DFT results

dielectric-dependent r²SCAN hybrid on r²SCAN geometries gives In_Ge at the 90° Shockley partial in Ge in Fd-3m (Burgers vector 1/6⟨112⟩, line along ⟨110⟩, glide plane (111), core structure: glide set, with the double-period reconstruction, one defect per 16.1 Å of line) (remark: the same calculation in r2SCAN missed its lab check in Si; an electronic state is unsure) an Eb to the dislocation (q = -1, Eb > 0 attractive) of 0.62 eV.
transition-state theory on r²SCAN+rVV10 predicts that the reaction Si-CH3 + H2S → Si-SH + CH4 of one molecule with one Si-CH3 bond in organosilicate glass (SiCOH) with one methyl group to three Si (modelled as Si30C10O55H30) (at one 1.83 Å bond picked as typical, with the attacked Si bonded to 3 O and 1 C, and the leaving C to 3 H and 1 Si at angles of 110°, 111° and 112° to the bond) (remark: not checked against measurements; the glass is a bond-switching model; no tunnelling or back reaction) has a lg A at 900 °C (prefactor A in s⁻¹, incl. ZPVE contribution) of 11.0.
PBEsol ΔSCF on r²SCAN+rVV10 geometries gives a C atom (bonded to H, 2 C and Hf; one of 10 alike) of intact adsorbed HfCp2Me2 on dried a-SiO2 slab with a free OH coverage of 1.4 nm⁻² and strained Si exposed at the surface (θ = 0.69 nm⁻²) (remark: its lab check passed, but had no case like this; one small patch, and a learned potential made the glass; the surface is metastable, as it has a lower form; partly dissociated, with a bond stretched by over 18%; at best metastable, as a reacted form is lower) an EB(C 1s) (adsorbate-free surface E_vac = 0, calibrated to one experimental line) of 291.50 eV.
r²SCAN ΔSCF on r²SCAN+rVV10 geometries predicts that a surface Ga atom (bonded to 3 O, and to O of the adsorbate; 0.1 Å below the adsorbate-free surface's top heavy atom) beside intact adsorbed acetylacetone (enol) on bare β-Ga2O3 (010) surface (θ = 0.73 nm⁻²) (remark: its lab check passed, but had no case like this; the surface is metastable, as it has a lower form; its calibration, in a metal, may not carry over; at best metastable, as a reacted form is lower; a bond of the surface opens) has an EB(Ga 2p3/2) (adsorbate-free surface E_vac = 0, calibrated to one experimental line) of 1122.86 eV.